First-principles data

- Fr2KZrOF5 (No. 107): r2SCAN shifted to the HSE06 gap refractive index at long wavelengths 1.60, electronic permittivity 2.55, refractive index at 589 nm 1.61, birefringence at long wavelengths 0.072, birefringence at 589 nm 0.078, Abbe number 63
- Ti6FeRh (No. 139): r²SCAN mean Bader charge (Ti) 0.53 e, mean Bader charge (Fe) -1.20 e, mean Bader charge (Rh) -2.00 e
- Hf2MnZn (No. 123): r²SCAN unscreened plasma energy of free electrons 3.80 eV, least unscreened plasma energy over polarisations 3.37 eV, lowest plasmon 15.78 eV, sunlight absorbed by an opaque piece 45 %, daylight through a 10 nm film 27 %, width of hyperbolic range 0.00 eV
- NbMoSe5 (No. 11): r2SCAN+rVV10 nearest neighbours (Se–Se) 2.34 Å, nearest neighbours (Mo–Se) 2.48 Å, nearest neighbours (Nb–Se) 2.63 Å
- Mg2Zr (No. 12): r²SCAN absorption of a small sphere in water (400 to 700 nm) 13 μm²/μm³, absorption of a small sphere in water (700 to 1350 nm) 4.4 μm²/μm³
- Sc8RhAg2 (No. 12): r²SCAN states at the Fermi level 0.48 per eV per atom
- Tl2Pb3USe6 (C2/m): r2SCAN+rVV10 net moment 0.00 μB/atom
- BaSbAsO6 (P312): r²SCAN elastic constant (C11) 235 GPa, elastic constant (C12) 104 GPa, elastic constant (C13) 53.6 GPa, elastic constant (C33) 132 GPa, elastic constant (C44) 37.8 GPa, elastic constant (C15) 18.3 GPa